Relaxed structures from a DFT study of O3 adsorbed on fluorinated rutile GeO2(110), with 5.6 terminal F and 5.6 bridging F per nm²

They can include metastable forms and reference structures, such as a clean host or a free molecule. Learned potentials proposed many of the starting structures, and made any amorphous part.

A slab (F24Ge48O87), relaxed in r2SCAN+rVV10 with the first 78 atoms held:
159
Lattice="10.6193 0 0 3.3333 10.0826 0 0 0 30" pbc="T T F"
F 0.001 0 5
F 2.326 1.68 5
F 4.652 3.361 5
F 6.977 5.042 5
F 9.302 6.722 5
F 11.627 8.402 5
F 6.473 0.841 5.663
F 8.798 2.521 5.663
F 11.123 4.201 5.662
F 2.83 5.882 5.662
F 5.155 7.562 5.662
F 7.481 9.243 5.663
Ge 0 0.001 6.717
Ge 2.326 1.681 6.717
Ge 4.651 3.361 6.717
Ge 6.977 5.042 6.717
Ge 9.302 6.722 6.717
Ge 11.627 8.403 6.717
O 8.725 0.173 6.83
O 4.22 1.508 6.831
O 11.05 1.853 6.83
O 6.546 3.189 6.831
O 2.756 3.534 6.83
O 8.871 4.869 6.831
O 5.082 5.214 6.83
O 11.197 6.55 6.83
O 7.407 6.895 6.83
O 2.903 8.23 6.83
O 9.733 8.575 6.83
O 5.228 9.91 6.83
Ge 5.31 0.001 6.934
Ge 7.635 1.681 6.933
Ge 9.961 3.361 6.933
Ge 1.667 5.042 6.933
Ge 3.992 6.722 6.933
Ge 6.318 8.403 6.933
O 6.473 0.841 8.081
O 8.798 2.521 8.082
O 11.123 4.201 8.081
O 2.829 5.882 8.081
O 5.155 7.562 8.081
O 7.48 9.243 8.081
O 0.001 0 8.687
O 2.326 1.681 8.687
O 4.651 3.361 8.687
O 6.977 5.042 8.687
O 9.302 6.722 8.687
O 11.628 8.402 8.687
Ge 1.163 0.841 9.883
Ge 3.489 2.521 9.883
Ge 5.814 4.201 9.883
Ge 8.139 5.882 9.883
Ge 10.465 7.562 9.883
Ge 12.79 9.243 9.883
O 8.341 0.704 9.957
Ge 6.473 0.841 10.008
O 4.604 0.977 9.957
O 10.666 2.385 9.957
Ge 8.798 2.521 10.009
O 6.93 2.657 9.957
O 2.373 4.065 9.957
Ge 11.123 4.201 10.009
O 9.255 4.338 9.958
O 4.698 5.745 9.957
Ge 2.83 5.882 10.008
O 11.581 6.018 9.957
O 7.023 7.426 9.957
Ge 5.155 7.562 10.008
O 3.287 7.699 9.958
O 9.349 9.106 9.957
Ge 7.481 9.243 10.008
O 5.612 9.379 9.957
O 0 0.001 11.112
O 2.326 1.681 11.112
O 4.651 3.361 11.112
O 6.976 5.042 11.112
O 9.302 6.722 11.112
O 11.627 8.403 11.112
O 6.473 0.839 11.884
O 8.799 2.52 11.885
O 11.125 4.2 11.885
O 2.83 5.881 11.885
O 5.155 7.562 11.885
O 7.481 9.242 11.884
Ge 0.001 0 12.987
O 8.751 0.136 13.04
O 4.194 1.544 13.038
Ge 2.326 1.68 12.988
O 11.077 1.817 13.04
O 6.52 3.224 13.037
Ge 4.652 3.361 12.988
O 2.783 3.497 13.041
O 8.846 4.905 13.037
Ge 6.977 5.041 12.989
O 5.108 5.177 13.04
O 11.17 6.585 13.038
Ge 9.302 6.721 12.988
O 7.434 6.858 13.039
O 2.876 8.266 13.038
Ge 11.627 8.402 12.988
O 9.759 8.538 13.041
O 5.202 9.947 13.038
Ge 5.31 0 13.112
Ge 7.635 1.68 13.111
Ge 9.961 3.361 13.112
Ge 1.667 5.041 13.113
Ge 3.992 6.721 13.112
Ge 6.318 8.402 13.112
O 6.472 0.842 14.308
O 8.797 2.522 14.307
O 11.122 4.202 14.308
O 2.828 5.882 14.308
O 5.155 7.563 14.308
O 7.48 9.244 14.308
O 2.329 1.678 14.914
O 4.655 3.358 14.915
O 6.979 5.038 14.91
O 9.303 6.717 14.915
O 11.628 8.398 14.914
O 3.335 10.08 14.913
Ge 1.165 0.838 16.06
Ge 3.49 2.52 16.062
Ge 5.815 4.201 16.063
Ge 8.139 5.88 16.063
Ge 10.465 7.56 16.062
Ge 12.791 9.24 16.06
O 8.368 0.665 16.16
O 4.58 1.012 16.169
O 10.695 2.346 16.16
O 6.908 2.692 16.173
O 2.399 4.027 16.164
O 9.229 4.369 16.173
O 4.722 5.708 16.161
O 11.555 6.052 16.169
O 7.051 7.391 16.161
O 3.261 7.734 16.167
O 9.376 9.069 16.164
O 5.587 9.414 16.167
Ge 6.474 0.839 16.279
Ge 8.801 2.517 16.271
Ge 11.124 4.199 16.278
Ge 2.83 5.88 16.277
Ge 5.156 7.56 16.276
Ge 7.482 9.241 16.277
F 0 0 17.331
F 2.326 1.68 17.332
F 4.65 3.36 17.332
F 6.967 5.054 17.319
F 9.303 6.722 17.332
F 11.628 8.402 17.332
F 6.48 0.836 17.996
F 8.821 2.49 17.992
F 11.125 4.193 17.996
F 2.831 5.879 17.995
F 5.158 7.558 17.994
F 7.483 9.239 17.994
O 6.791 3.48 19.703
O 8.538 4.752 19.688
O 7.844 3.875 20.264

A slab (F24Ge48O87), relaxed in r2SCAN+rVV10 with the first 78 atoms held:
159
Lattice="10.6193 0 0 3.3333 10.0826 0 0 0 30" pbc="T T F"
F 0.001 0 5
F 2.326 1.68 5
F 4.652 3.361 5
F 6.977 5.042 5
F 9.302 6.722 5
F 11.627 8.402 5
F 6.473 0.841 5.663
F 8.798 2.521 5.663
F 11.123 4.201 5.662
F 2.83 5.882 5.662
F 5.155 7.562 5.662
F 7.481 9.243 5.663
Ge 0 0.001 6.717
Ge 2.326 1.681 6.717
Ge 4.651 3.361 6.717
Ge 6.977 5.042 6.717
Ge 9.302 6.722 6.717
Ge 11.627 8.403 6.717
O 8.725 0.173 6.83
O 4.22 1.508 6.831
O 11.05 1.853 6.83
O 6.546 3.189 6.831
O 2.756 3.534 6.83
O 8.871 4.869 6.831
O 5.082 5.214 6.83
O 11.197 6.55 6.83
O 7.407 6.895 6.83
O 2.903 8.23 6.83
O 9.733 8.575 6.83
O 5.228 9.91 6.83
Ge 5.31 0.001 6.934
Ge 7.635 1.681 6.933
Ge 9.961 3.361 6.933
Ge 1.667 5.042 6.933
Ge 3.992 6.722 6.933
Ge 6.318 8.403 6.933
O 6.473 0.841 8.081
O 8.798 2.521 8.082
O 11.123 4.201 8.081
O 2.829 5.882 8.081
O 5.155 7.562 8.081
O 7.48 9.243 8.081
O 0.001 0 8.687
O 2.326 1.681 8.687
O 4.651 3.361 8.687
O 6.977 5.042 8.687
O 9.302 6.722 8.687
O 11.628 8.402 8.687
Ge 1.163 0.841 9.883
Ge 3.489 2.521 9.883
Ge 5.814 4.201 9.883
Ge 8.139 5.882 9.883
Ge 10.465 7.562 9.883
Ge 12.79 9.243 9.883
O 8.341 0.704 9.957
Ge 6.473 0.841 10.008
O 4.604 0.977 9.957
O 10.666 2.385 9.957
Ge 8.798 2.521 10.009
O 6.93 2.657 9.957
O 2.373 4.065 9.957
Ge 11.123 4.201 10.009
O 9.255 4.338 9.958
O 4.698 5.745 9.957
Ge 2.83 5.882 10.008
O 11.581 6.018 9.957
O 7.023 7.426 9.957
Ge 5.155 7.562 10.008
O 3.287 7.699 9.958
O 9.349 9.106 9.957
Ge 7.481 9.243 10.008
O 5.612 9.379 9.957
O 0 0.001 11.112
O 2.326 1.681 11.112
O 4.651 3.361 11.112
O 6.976 5.042 11.112
O 9.302 6.722 11.112
O 11.627 8.403 11.112
O 6.473 0.841 11.884
O 8.798 2.521 11.885
O 11.123 4.201 11.885
O 2.829 5.882 11.884
O 5.155 7.563 11.884
O 7.481 9.243 11.884
Ge 0 0.001 12.988
O 8.751 0.137 13.039
O 4.194 1.545 13.04
Ge 2.326 1.681 12.988
O 11.077 1.817 13.039
O 6.519 3.225 13.039
Ge 4.651 3.362 12.989
O 2.783 3.498 13.039
O 8.845 4.905 13.04
Ge 6.976 5.042 12.989
O 5.108 5.178 13.038
O 11.17 6.586 13.04
Ge 9.302 6.722 12.988
O 7.433 6.858 13.038
O 2.876 8.266 13.039
Ge 11.627 8.403 12.988
O 9.759 8.539 13.039
O 5.202 9.947 13.04
Ge 5.31 0.001 13.112
Ge 7.635 1.681 13.113
Ge 9.961 3.361 13.113
Ge 1.667 5.041 13.112
Ge 3.992 6.722 13.111
Ge 6.318 8.403 13.111
O 6.473 0.84 14.308
O 8.798 2.521 14.308
O 11.124 4.201 14.308
O 2.831 5.881 14.308
O 5.155 7.561 14.308
O 7.481 9.242 14.308
O 0 0.002 14.914
O 2.325 1.683 14.914
O 4.651 3.364 14.914
O 6.973 5.043 14.914
O 9.3 6.723 14.914
O 11.627 8.403 14.913
Ge 1.163 0.842 16.061
Ge 3.489 2.522 16.061
Ge 5.814 4.202 16.067
Ge 8.138 5.881 16.061
Ge 10.464 7.563 16.061
Ge 12.789 9.244 16.06
O 8.367 0.669 16.165
O 4.578 1.012 16.162
O 10.693 2.349 16.166
O 6.903 2.694 16.165
O 2.399 4.032 16.169
O 9.23 4.374 16.162
O 4.723 5.71 16.174
O 11.554 6.056 16.163
O 7.048 7.391 16.167
O 3.26 7.736 16.162
O 9.375 9.07 16.166
O 5.585 9.416 16.163
Ge 6.472 0.841 16.278
Ge 8.798 2.522 16.278
Ge 11.123 4.202 16.278
Ge 2.828 5.883 16.273
Ge 5.154 7.564 16.273
Ge 7.48 9.243 16.277
F 0 0 17.332
F 2.326 1.681 17.331
F 4.65 3.353 17.328
F 6.983 5.043 17.329
F 9.302 6.722 17.331
F 11.628 8.403 17.331
F 6.472 0.84 17.994
F 8.798 2.522 17.994
F 11.122 4.206 17.994
F 2.82 5.897 17.994
F 5.147 7.573 17.993
F 7.478 9.243 17.994
O 5.031 4.873 19.613
O 4.665 5.924 20.207
O 3.565 5.906 20.801

A slab (F24Ge48O87), relaxed in r2SCAN+rVV10 with the first 78 atoms held:
159
Lattice="10.6193 0 0 3.3333 10.0826 0 0 0 30" pbc="T T F"
F 0.001 0 5
F 2.326 1.68 5
F 4.652 3.361 5
F 6.977 5.042 5
F 9.302 6.722 5
F 11.627 8.402 5
F 6.473 0.841 5.663
F 8.798 2.521 5.663
F 11.123 4.201 5.662
F 2.83 5.882 5.662
F 5.155 7.562 5.662
F 7.481 9.243 5.663
Ge 0 0.001 6.717
Ge 2.326 1.681 6.717
Ge 4.651 3.361 6.717
Ge 6.977 5.042 6.717
Ge 9.302 6.722 6.717
Ge 11.627 8.403 6.717
O 8.725 0.173 6.83
O 4.22 1.508 6.831
O 11.05 1.853 6.83
O 6.546 3.189 6.831
O 2.756 3.534 6.83
O 8.871 4.869 6.831
O 5.082 5.214 6.83
O 11.197 6.55 6.83
O 7.407 6.895 6.83
O 2.903 8.23 6.83
O 9.733 8.575 6.83
O 5.228 9.91 6.83
Ge 5.31 0.001 6.934
Ge 7.635 1.681 6.933
Ge 9.961 3.361 6.933
Ge 1.667 5.042 6.933
Ge 3.992 6.722 6.933
Ge 6.318 8.403 6.933
O 6.473 0.841 8.081
O 8.798 2.521 8.082
O 11.123 4.201 8.081
O 2.829 5.882 8.081
O 5.155 7.562 8.081
O 7.48 9.243 8.081
O 0.001 0 8.687
O 2.326 1.681 8.687
O 4.651 3.361 8.687
O 6.977 5.042 8.687
O 9.302 6.722 8.687
O 11.628 8.402 8.687
Ge 1.163 0.841 9.883
Ge 3.489 2.521 9.883
Ge 5.814 4.201 9.883
Ge 8.139 5.882 9.883
Ge 10.465 7.562 9.883
Ge 12.79 9.243 9.883
O 8.341 0.704 9.957
Ge 6.473 0.841 10.008
O 4.604 0.977 9.957
O 10.666 2.385 9.957
Ge 8.798 2.521 10.009
O 6.93 2.657 9.957
O 2.373 4.065 9.957
Ge 11.123 4.201 10.009
O 9.255 4.338 9.958
O 4.698 5.745 9.957
Ge 2.83 5.882 10.008
O 11.581 6.018 9.957
O 7.023 7.426 9.957
Ge 5.155 7.562 10.008
O 3.287 7.699 9.958
O 9.349 9.106 9.957
Ge 7.481 9.243 10.008
O 5.612 9.379 9.957
O 0 0.001 11.112
O 2.326 1.681 11.112
O 4.651 3.361 11.112
O 6.976 5.042 11.112
O 9.302 6.722 11.112
O 11.627 8.403 11.112
O 6.473 0.84 11.884
O 8.799 2.52 11.885
O 11.124 4.201 11.885
O 2.83 5.881 11.885
O 5.155 7.562 11.885
O 7.481 9.242 11.884
Ge 0.001 0 12.988
O 8.751 0.136 13.04
O 4.194 1.544 13.038
Ge 2.326 1.681 12.988
O 11.077 1.817 13.04
O 6.52 3.224 13.037
Ge 4.652 3.361 12.989
O 2.783 3.497 13.04
O 8.845 4.905 13.038
Ge 6.976 5.041 12.989
O 5.108 5.177 13.039
O 11.17 6.586 13.038
Ge 9.302 6.721 12.988
O 7.434 6.858 13.04
O 2.877 8.266 13.038
Ge 11.627 8.402 12.988
O 9.759 8.539 13.04
O 5.202 9.947 13.038
Ge 5.309 0 13.112
Ge 7.635 1.681 13.111
Ge 9.961 3.361 13.112
Ge 1.667 5.041 13.113
Ge 3.993 6.722 13.112
Ge 6.318 8.402 13.112
O 6.472 0.842 14.308
O 8.797 2.522 14.308
O 11.123 4.202 14.308
O 2.829 5.882 14.308
O 5.155 7.562 14.308
O 7.48 9.244 14.308
O 0.002 -0.001 14.914
O 2.328 1.679 14.914
O 4.655 3.359 14.914
O 6.977 5.037 14.914
O 9.303 6.719 14.914
O 11.628 8.401 14.914
Ge 1.164 0.84 16.061
Ge 3.489 2.521 16.061
Ge 5.814 4.201 16.067
Ge 8.139 5.881 16.061
Ge 10.465 7.561 16.061
Ge 12.791 9.241 16.06
O 8.368 0.667 16.162
O 4.581 1.012 16.169
O 10.694 2.347 16.163
O 6.904 2.691 16.175
O 2.398 4.029 16.162
O 9.229 4.371 16.169
O 4.725 5.709 16.165
O 11.554 6.054 16.166
O 7.05 7.39 16.162
O 3.261 7.734 16.166
O 9.376 9.069 16.162
O 5.587 9.415 16.166
Ge 6.473 0.838 16.273
Ge 8.8 2.519 16.274
Ge 11.124 4.2 16.277
Ge 2.83 5.881 16.277
Ge 5.156 7.561 16.278
Ge 7.481 9.242 16.277
F 0 0 17.332
F 2.326 1.681 17.331
F 4.643 3.362 17.328
F 6.98 5.048 17.329
F 9.302 6.722 17.331
F 11.628 8.403 17.332
F 6.483 0.826 17.994
F 8.807 2.508 17.994
F 11.124 4.198 17.994
F 2.829 5.88 17.994
F 5.156 7.562 17.994
F 7.484 9.239 17.994
O 6.237 3.273 19.608
O 7.054 2.532 20.22
O 6.603 1.525 20.809
